crystal  symmetry  system  method  remark  result
CoMn2V3  P4/mmm  -  DFT-PBEsol  -  C13 170.9 GPa; C33 396.1 GPa; C44 90.08 GPa; maximum site-projected spin moment 1.097 μB; νH 0.317; vL (polycrystal) 7.102 km s⁻¹
CrVB2  Amm2  v_V^0, supercell size: 28 atoms  DFT (r2SCAN)  -  electronic DOS in a window of about ±0.4 eV centered on the Fermi energy 0.399 states/eV per atom
LaPtPdGa2  P4/nmm  (100) surface, 4.3 Å film  r2SCAN+SOC  -  theoretical VBM–CBM gap 0.00 eV
Ba4SiCl4  C2/m  (110) surface, 13.2 Å film  hybrid DFT (HSE06)  -  average nearest-neighbor distance 3.061 angstrom; slab thickness between the outermost nuclei 12.63 angstrom; minimum interatomic distance 2.947 angstrom
WTiN  I4_1md  (110) facet, 6.0 Å thick film  DFT (r2SCAN)  -  electronic DOS in a window of about ±0.2 eV centered on the Fermi energy 0.759 states/eV per atom
SnY5Si2  I4/mcm  V_Sn^0, 32 atoms per supercell, pure elements as reference  PET-OMat-S (machine-learned potential)  -  energy of formation 3.44 eV
NiCo2Rb2S4  Fmmm  -  vdW-DF2  doubtful: it includes the strain energy of another functional's geometry  E_form -0.80 eV atom⁻¹
Ni2Pt7Co2Fe3  P4/mmm  -  DFT (LDA)  doubtful: it includes the strain energy of another functional's geometry  E_form -0.10 eV atom⁻¹
Ta4SrO11  P6_322  Sc_Ta (site 1 of 2), substituted fraction x = 1/8  DFT (r2SCAN)  -  cell length a 6.306 angstrom; lattice constant c 12.46 angstrom; mean distance between the dopant and its 6 nearest neighbours 2.103 angstrom; volumetric strain based on volume per atom 2.226 %
Ga4Cr  Im-3m  V_Ga^0, supercell size: 25 atoms  DFT (r2SCAN)  -  average nearest-neighbor outward relaxation at the defect site -0.025 angstrom; maximum atomic displacement in the host lattice 0.052 angstrom
Sn2Pd2La  C2/m  (010) facet, 13.6 Å thick film  r2SCAN+SOC  -  electron work function 3.95 eV
X1-lutetium orthosilicate  -  Na_Lu (site 2 of 2), substituted fraction x = 1/8  DFT (r2SCAN)  -  substitutional energy 9.46 eV
Nb2AsP  Cm  -  DFT-PBEsol  -  theoretical energy gap between occupied and unoccupied states 0.000 eV
Zr2TiGaC  Cmcm  -  AM05  -  electronic DOS in a window of about ±0.4 eV centered on the Fermi energy 0.764 states/eV per atom
Al4NiPtIr2  P4mm  (110) facet, 4.2 Å thick film  hybrid DFT (HSE06)  -  theoretical VBM–CBM gap 0.00 eV
MoW  Fd-3m  (111) facet, 3.6 Å thick film  TM  -  theoretical VBM–CBM gap 0.00 eV